Calculations on MgVO2 (space group P21/c, monoclinic) with r²SCAN yield a theoretical density of 4.70 g/cm^3, an E_compound − E_competing phases of 171 meV per atom and an E_coh per atom of 5.46 eV atom⁻¹.
Calculations on V2SiSe5 (space group C2/m) with r2SCAN+rVV10 yield a theoretical density of 4.90 g/cm^3, an E_compound − E_competing phases of 44 meV per atom, an E_coh per atom of 4.30 eV atom⁻¹ and a total DOS at the Fermi energy of 0.19 per eV per atom.
Calculations on NiIn2O5 (space group P21/c, monoclinic) with r2SCAN+U yield a theoretical density of 6.62 g/cm^3 and an E_compound − E_competing phases of 231 meV per atom.
Calculations on GaAlAsP (space group R3m, rhombohedral) with r²SCAN yield a theoretical density of 3.90 g/cm^3, an E_compound − E_competing phases of 32 meV per atom and an E_coh per atom of 3.74 eV atom⁻¹.